LiHg₂BSe₄ (No. 82) by PET-MAD-S 1.6 (machine-learned potential) → average volume per atom 23.1 Å³ per atom
CoNiCu₁₀ (No. 12) by PBEsol → average volume per atom 11.1 Å³ per atom